DFT results

clean Pt(111) surface, C atom (bonded to 3 H and N; one of 4 alike) of intact adsorbed SiMe2(NMe2)2, coverage = 0.94/nm2 by PBEsol ΔSCF on r2SCAN+rVV10 geometries (remark: not checked against measurements) → EB(C 1s) + Φ(adsorbate-free surface) − EB(C 1s, C bonded to 3 H and N in SiMe2(NMe2)2 gas) 0.11 eV
α-quartz SiO2, C-Na pair (C_Si–Na_i), charge 0, spin 1/2, about C1 symmetry, nucleus: Si with 4 O at 1.60 to 1.65 Å, 2.69 Å from the atom with the most spin by DD-PBE0 on HSE06 geometries (remark: the isotropic part lacks core polarization) → isotropic part of the ²⁹Si hyperfine tensor -15.1 MHz, anisotropic part b of the silicon-29 hyperfine interaction (where A∥ = a + 2b) -1.79 MHz
splitting of surface-bound HCOOH into surface-bound COOH and H on the iridium (211) surface already carrying 1.6 cyclopentadienyl ligands per square nanometer, A = 1.82 nm² by optB88-vdW//rev-vdW-DF2 (remark: the same calculation in rev-vdW-DF2 missed its lab check on clean surfaces' barriers; any barrier to entering the layer is left out) → ETS relative to the gas-phase reactant -0.87 eV
SiBr4 + CH3CH2OH → SiBr3OCH2CH3 + HBr (gas-phase protonolysis) by PW6B95-D3(BJ)//ωB97X-D3(BJ) (remark: the same calculation in ωB97M-V missed its lab check on activation energies; part of the path wasn't followed, so the barrier may be higher) → enthalpy of activation at 298 K (singlet pathway, from separated reactants) 50.2 kJ mol⁻¹